formula; symmetry; case; functional; fluorine adsorption energy calculated with the r²SCAN functional [eV]
B11 TiAg; P4/nmm; (001) surface, slab: large; r²SCAN; -0.55